BGeLiO₄ (I-4)
functional: PBEsol, fully quasi-harmonic
mean linear thermal expansion coefficient at 300 K (full QHA, PBEsol): 8.2 ×10⁻⁶ K⁻¹

LuPa₂Pt₅Sc₂ (Cmcm)
functional: DFT-PBEsol
mean linear thermal expansion coefficient at 300 K (full QHA, PBEsol): 9.0 ×10⁻⁶ K⁻¹
fraction of the positive thermal expansion canceled by negative-Grüneisen modes at 300 K (PBEsol): 6 %